Simulation summary

HfS3 (Cmcm), N substitutional on S, site 8g at 0.2 0.91 0.25 | r²SCAN+rVV10 with HSE06 band edges | emission bandwidth at 300 K for hole capture by a center of charge -1 0.40 eV
InGaZnO4 (P2/m), gallium–oxygen divacancy, an ordered alloy | DFT (r2SCAN) | metastable E(+1/0) - E_VBM 0.11 eV
Nb2P4O15 (P21), N substitutional on O, site 2a at 0.48 0.77 0.72 | r²SCAN with HSE06 band edges | ZPL position for electron capture by a center of charge 0 2.93 eV | Franck–Condon shift for electron capture at charge 0 1.32 eV | mean phonon energy of the q → q − 1 electron-capture transition with q = 0 92 meV | classical electron capture barrier for charge state 0 0.49 eV | peak photon energy emitted if electron capture by the 0 charge state is radiative 1.61 eV | emission FWHM at 300 K for electron capture in charge state 0 0.84 eV
chalcopyrite AgInS2 (I-42d), In-site vacancy | r²SCAN with HSE06 band edges (remark: further charges may be stable) | E(+2/+1) - E_VBM 0.22 eV | E_CBM - E(+2/+1) 1.25 eV | E(+1/0) - E_VBM 0.43 eV | E_CBM - E(+1/0) 1.04 eV | E(0/-1) - E_VBM 0.75 eV | E_CBM - E(0/-1) 0.72 eV
Ra2B5O9I (Pnn2), H interstitial, in the growth that favours it most | r²SCAN with HSE06 band edges | midgap formation energy 1.25 eV
Ca2Ni3O8 (C2/m), (110) surface, ending in O over O and Ca, from the bulk band edges | r²SCAN+U | electron affinity χ 4.60 eV
HgMgTe (Hg fraction 0.257) (F-43m), configurationally random alloy | r²SCAN+rVV10 | energy of mixing 8.3 meV per atom | symmetric Margules parameter W 0.086 eV per shared site | volumetric mass density 4.86 g/cc | relative volume deviation from Vegard's law -0.1 %
Ba3Zr2O7 (I4/mmm), K substitutional on Ba, site 4e at 0 0 0.19, in the growth that favours it most | r²SCAN with HSE06 band edges | formation energy E_f of the defect with charge +1 for a Fermi level at the top of the valence band 0.62 eV | formation energy E_f of the defect with charge 0 for a Fermi level at the top of the valence band 1.06 eV | formation energy E_f of the defect with charge -1 for a Fermi level at the top of the valence band 1.86 eV
HfRh0.233Co0.767 (Pm-3m), configurationally random alloy | DFT (r2SCAN) | average magnitude of the local Hf spin moment (atomic spheres) 0.11 μ_B | average magnitude of the local Co spin moment (atomic spheres) 1.52 μ_B | average magnitude of the local Rh spin moment (atomic spheres) 0.32 μ_B
Sc3RhSi3 (Pnma), neutral Rh vacancy, Rh-rich | DFT (r2SCAN) | E_form 3.62 eV
monoclinic HfO2 (P21/c), Ca on Hf's site next to interstitial H | PBE0 (remark: the host may rearrange around Ca_Hf–H_i(+1)) | E(+1/-1) - E_VBM 1.28 eV
CuHg2InS4 (Pmn21), S-site vacancy, site 2a at 0 0.16 0.65, in the growth that favours it most | r²SCAN with HSE06 band edges (remark: further charges may be stable) | formation energy E_f of the defect with charge +2 for a Fermi level at the top of the valence band 0.59 eV | formation energy E_f of the defect with charge 0 for a Fermi level at the top of the valence band 1.16 eV | formation energy E_f of the defect with charge -1 for a Fermi level at the top of the valence band 2.36 eV
Ca2SiB2O7 (P-421m), Si-site vacancy | r²SCAN with HSE06 band edges (remark: further charges may be stable) | E(-1/-2) - E_VBM 2.69 eV | E_CBM - E(-1/-2) 5.03 eV | E(-2/-3) - E_VBM 3.83 eV | E_CBM - E(-2/-3) 3.89 eV | E(-3/-4) - E_VBM 3.99 eV | E_CBM - E(-3/-4) 3.74 eV
V2O3 (C2/c), (100) surface, ending in O over V | r²SCAN+U | calculated E_g(surface) 0.77 eV
PtSnSe (Pca21), N substitutional on Se | r²SCAN with HSE06 band edges | ZPL energy for hole capture by the -1 charge state 0.39 eV | d_FC (hole capture, initial charge state -1) 0.44 eV | mean phonon energy ħω for hole capture at q = -1 10 meV | lower limit of the Huang-Rhys parameter for hole capture at q = -1 43.1 | classical energy barrier for hole capture by multiphonon emission at charge -1 0.00 eV
Y0.35In0.65TaO4 (P2/c), configurationally random alloy | DFT (r2SCAN) | formation energy per atom -2.94 eV per atom